According to PBEsol on HSE06 geometries, Mg replacing Zn adjacent to Cu replacing Zn (MgZn–CuZn) in zincite (zinc oxide) (charge +1, spin 1, about C1 symmetry, nucleus: Zn with 4 O at 1.95 to 2.04 Å, 3.29 Å from the atom with the most spin) (remark: the isotropic part lacks core polarization) has an isotropic part of the zinc-67 hyperfine coupling of -3.23 MHz and a ⁶⁷Zn dipolar hyperfine coupling T (A∥ = a_iso + 2T) of -0.62 MHz.
According to DD-PBE0 on HSE06 geometries, W replacing In adjacent to N replacing O (WIn–NO) in IGZO (InGaZnO4) (P2/m, monoclinic) (Ga and Zn ordered in rows, charge +1, spin 1/2, on the In site with 6 O at a mean 2.19 Å and the O site with 1 Ga and 3 In at a mean 2.15 Å, about Cs symmetry, nucleus: Zn with 4 O at 1.96 to 2.02 Å, 3.64 Å from the atom with the most spin, mean of 2 alike) (remark: sensitive to the k-mesh; the isotropic part lacks core polarization) has an isotropic part of the zinc-67 hyperfine coupling of 3.65 MHz and a ⁶⁷Zn dipolar hyperfine coupling T (A∥ = a_iso + 2T) of 0.26 MHz.